Computed values

| Compound | Case | Functional | Remark | Result |
|---|---|---|---|---|
| OH-terminated amorphous Al2O3 (7.2 OH nm⁻²) | reaction C2H5O* + H2O → EtOH + OH* at a full inhibitor layer of ethanol (bound by EtOH + OH* → C2H5O* + H2O; 5.4 per nm²), at a gas pressure of 10 Pa, in a 1.11 nm² simulation cell | transition-state theory on rev-vdW-DF2//r2SCAN+rVV10 | r2SCAN+rVV10 missed its lab check on layers' densities and losses; one patch of a glass that a learned potential made; the reference surface relaxed to a lower form; the slab has a lower form | Arrhenius activation energy referenced to the adsorbed state at 250 °C 0.74 eV; decadic logarithm of the rate coefficient in s⁻¹ for reaction out of the adsorbed state at 250 °C 5.2; common logarithm of the rate coefficient for the reverse process (per second) at 250 °C 12.6; log10 of the reaction probability per surface collision at 250 °C -4.6 |
| an O vacancy near the interface of amorphous HfO2 on amorphous In3GaZn2O8 | 3.9 Å into the amorphous In3GaZn2O8 from interface 2, at a site bonded to 4 In | HSE06 | one site in one model; one charge is only metastable; the defect moves or rebonds away from this site; not converged with the cell's size; a lower structure may be missing; this method missed its lab check | thermodynamic charge-state transition energy (+2/+1) measured from the valence band top of amorphous In3GaZn2O8 4.71 eV; trap depth below the conduction band of amorphous In3GaZn2O8, +2/+1 transition -2.45 eV; thermodynamic charge-state transition energy (+2/+1) measured from the valence band top of amorphous HfO2 4.83 eV; trap depth below the conduction band of amorphous HfO2, +2/+1 transition 0.72 eV |
| gaseous NiCl2⁺ | doublet, cation of: nickel dichloride | B2GP-PLYP-D3(BJ)//ωB97X-D3(BJ) | a ground state's spin is unsure | quartet-state electronic energy with respect to the doublet state 0.11 eV |
| (In, Ta)-codoped t-ZrO2 (P42/nmc) with dopants on 12.5% and 12.5% of cation sites, respectively | cell and ions relaxed to zero stress, single Zr24In4Ta4O64 SQS cell | r2SCAN+rVV10 | - | effective coordination number (ECN) of In 5.9; average bond distance of In to its bonded neighbors 2.171 angstrom; effective coordination number (ECN) of Zr 6.4; average bond distance of Zr to its bonded neighbors 2.141 angstrom; effective coordination number (ECN) of Ta 5.4; average bond distance of Ta to its bonded neighbors 1.984 angstrom |